Simulation summary

formula & system & theory & remark & adsorption energy E$_{ads}$ (negative = bound) [eV] \\
\hline
MoCp(CO)2(NO) adsorbed on Mo(110) precovered with 4.6 O per nm² & 1.75 nm² cell & RPBE//rev-vdW-DF2 & the same calculation in rev-vdW-DF2 missed its lab check on clean surfaces & -3.28 \\